Simulation summary

With r2SCAN, we obtain for orthorhombic Al<sub>3</sub>Ga<sub>4</sub>Sb<sub>2</sub>As<sub>5</sub> [Imm2] a theoretical electronic band gap of 0.8 eV.
With PBEsol, we obtain for trigonal Be<sub>2</sub>CdMgSe<sub>4</sub> [P3m1] a theoretical electronic band gap of 1.5 eV.
Calculations on triclinic C<sub>8</sub>H<sub>9</sub>BrN<sub>2</sub>O<sub>3</sub> [P-1] with HSE06+D3 yield a theoretical electronic band gap of 4.4 eV.
Calculations on orthorhombic LiTaO<sub>3</sub> (lithium tantalate) [Pnma] (under 3 GPa pressure) with PBEsol0 yield a theoretical electronic band gap of 5.0 eV. Measurements on LiTaO3 (R3c) at ambient pressure find a band gap of 4.7 eV.